DFT results

Crystal; Symmetry; Case; Method; Remark; Highest zone-center phonon frequency [cm-1]
In4AlP3Sb2; Imm2; -; hybrid DFT (HSE06); without LO-TO splitting; 370
MoWGe4 (molybdenum tungsten germanide); Cmmm; -; PET-OMat-S (machine-learned potential); without LO-TO splitting; 249
Yb6NbO12 (ytterbium niobium oxide); R-3; keeping the Y6NbO12 lattice; DFT (r2SCAN); without LO-TO splitting; 709
Mo2MnVPt4 intermetallic; Cmmm; -; DFT (PBEsol); without LO-TO splitting; 250
Pt2AgAu intermetallic; P2/m; -; SOGGA; without LO-TO splitting; 209
NbCo2Cu intermetallic; Fm-3m; (001)-plane biaxial strain: -0.75%; DFT (PBEsol); without LO-TO splitting; 254
MgLaNi2P2 (magnesium lanthanum nickel phosphide); P-3m1; (11-20)-plane biaxial strain: -0.5%; hybrid DFT (HSE06); without LO-TO splitting; 328
Mg2AuCu3 intermetallic; R-3m; -; DFT (PBEsol); without LO-TO splitting; 302